{"formula": "Zr5AlSb3", "sg": "P63/mcm", "case": "r2SCAN structure", "xc": "LAK + Boltzmann transport with a constant mean free path", "remark": "the same calculation in r2SCAN missed its lab check", "low-field ordinary Hall constant at 295 K for a field applied along the a direction (positive if hole-like) [×10⁻¹⁰ m³/C]": 6.87, "low-field ordinary Hall coefficient RH at 295 K for B ∥ c [×10⁻¹⁰ m³/C]": -10.2, "295 K ordinary Hall coeff. (low field, avg. over directions, − for electrons, + for holes) [×10⁻¹⁰ m³/C]": 1.19}
{"formula": "the gas-phase reaction [ZnCl(OMe)]2 → 2 ZnCl(OMe)", "xc": "a collision-limit estimate on PBE0-D3(BJ)", "remark": "not checked against measurements", "log10 k∞ (s⁻¹), upper bound, 200 °C": -1.6, "log10 k∞ (s⁻¹), upper bound, 300 °C": 2.0, "log10 k∞ (s⁻¹), upper bound, 400 °C": 4.5}
{"formula": "the gas-phase dissociative ionization e⁻ + GaMe2(OH) → GaMe(OH)⁺ + CH3 + 2 e⁻", "xc": "ωB97M-V//ωB97X-D3(BJ)", "remark": "not checked against measurements", "thermochemical threshold at 0 K [eV]": 9.87}
{"formula": "adsorbed cyclo-CCCCHCH(O)CH on the (110) surface of molybdenum", "xc": "r2SCAN+rVV10//rev-vdW-DF2", "remark": "the same calculation in rev-vdW-DF2 missed its lab check; some starts fell apart, so it may be short-lived", "energy of formation from H2O(g), CH4(g) and H2(g) [eV]": 6.51}